Calculated properties

B3LYP-D4/C-PCM with 12 explicit outer waters predicts that [Pt(C2H4NO2)2](aq) (square planar, singlet, ligand bound by 2 amine N and 2 carboxyl O; ligand, in any protonation state: glycinate) has a mean length of the Pt–N bonds to the ligand's amine donors of 2.037 Å, an average distance from platinum to the coordinated carboxyl oxygen of 2.056 Å, a number of solute–outer water hydrogen bonds with the solute as donor of 3 and a number of H-bonds accepted by the solute from the outer waters of 5.